{"compound": "RbCdSb", "space_group": "P4/nmm", "system": "under biaxial strain of +2.4% in the (001) plane, other dimensions fixed", "method": "DFT (LDA)", "remark": "doubtful", "energy relative to the unstrained structure [meV atom⁻¹]": 7.523}
{"compound": "Co4GeSi3", "space_group": "R3", "system": "+2% uniaxial deformation along [11-20]", "method": "SevenNet-0 (machine-learned potential)", "energy relative to the unstrained structure [meV atom⁻¹]": 2.856, "axial stress under uniaxial loading (tensile positive) [GPa]": 4.021}